r2SCAN+U+rVV10 gives AgCu2PuCl8 (P-1) an occupied Pu 5f band centre relative to the VBM of -1.68 eV, a 3p orbital population per Cl atom (occupied states) of 5.4 and an occupied Cl 3p band centre relative to the VBM of -2.82 eV.
r2SCAN+U gives rubidium sodium uranium bromide (RbNaUBr6) (P-31c) an occupied Br 4p band centre relative to the VBM of -1.68 eV.
r2SCAN+rVV10 gives Bi4Po3Se3 (Cm) an occupied Se 4p band centre relative to the VBM of -2.65 eV.
r2SCAN meta-GGA gives Ba2TiTaS6 (R-3m) an occupied S 3p band centre relative to the VBM of -3.11 eV.
r2SCAN+rVV10 gives cesium lead iodide (Cs6PbI8) (R-3) an occupied I 5p band centre relative to the VBM of -0.68 eV.
r2SCAN meta-GGA predicts that lanthanum titanium sulfide (LaTiS3) (Pnma) has an occupied S 3p band centre relative to the VBM of -3.59 eV.
r2SCAN+rVV10 gives indium arsenide (InAs) (P42/mnm) an occupied As 4p band centre relative to the VBM of -2.45 eV.
r2SCAN+rVV10 gives potassium thallium telluride (KTlTe) (Pnma) an occupied Te 5s band centre relative to the VBM of -10.65 eV, a 5p orbital population per Te atom (occupied states) of 4.7 and an occupied Te 5p band centre relative to the VBM of -2.00 eV.